Q: What does r2SCAN+U give for In2VO5 (space group Pna2_1)?
A: The √⟨u_a²⟩ of O at 298 K is 0.083 Å, the root-mean-square displacement of oxygen atoms along b at 298 K is 0.079 Å and the rms vibrational amplitude of oxygen in the c direction at 298 K is 0.074 Å.